First-principles data

Within PBEsol ΔSCF on r²SCAN+rVV10 geometries, a Ti atom (in ClHOTi; bonded to O and Cl, and to 2 O of the surface) of the adsorbed product of the step (O)2TiCl2* + H2O → (O)2TiCl(OH)* + HCl (earlier: TiCl4 binds at O-H and loses Cl as HCl, then the grafted group loses Cl as HCl to another O-H) on hydroxylated anatase TiO2 (001) facet with 4.7 singly coordinated OH groups per nm² (at a coverage of 0.78/nm²) (remark: not checked against measurements; the real surface's full reconstruction is left out; the product may have lower forms; less sure for a transition metal in a compound) is found to have a ΔEB(Ti 2p3/2) relative to Ti bound to 4 Cl in TiCl4(g) of -1.91 eV.
A surface Ti atom (bonded to 5 N, and to F of the adsorbate; level with the adsorbate-free surface's top heavy atom; one of 4 alike) beside intact adsorbed TiF4 on clean TiN(100) (at a coverage of 0.86/nm²) was studied in r²SCAN ΔSCF on r²SCAN+rVV10 geometries (remark: its lab check passed, but had no case like this), where its Ti 2p3/2 core-level shift with respect to the substrate line equals 0.19 eV, its initial-state Ti 2p3/2 chemical shift referenced to the substrate signal equals 0.28 eV and its Ti 2p3/2 core-level shift from the substrate line (final-state part only) equals -0.09 eV.
A surface Ti atom (bonded to 8 Si, and to O of the adsorbate; 0.1 Å above the adsorbate-free surface's top heavy atom; one of 2 alike) beside intact adsorbed Si(OEt)4 on bare C54-TiSi2(001) (coverage 0.64 per nm²) was studied in PBEsol ΔSCF on r²SCAN+rVV10 geometries (remark: its lab check passed, but had no case like this; the thin slab distorts; the surface is metastable, as it has a lower form), where its Ti 2p3/2 core-level shift with respect to the substrate line equals 0.78 eV.